DFT results

amorphous InGaZnO4 (cooled at 270 K/ps), Zn atom (bonded to 4 O at 1.91 to 2.25 Å), defect-free, quenched sample 7 by r²SCAN (remark: such values missed their lab check; a learned potential made the glass) => quadrupole coupling C_Q of ⁶⁷Zn -28.0 MHz, field-gradient asymmetry η 0.83